moissanite-6H (silicon carbide) (+3% uniaxial strain along [0001], other dimensions held) was studied in GFN1-xTB (tight binding), where its calculated band gap equals 2.19 eV. Experiment gives unstrained SiC (6H, P63mc) a band gap of 3.0 eV (298 K).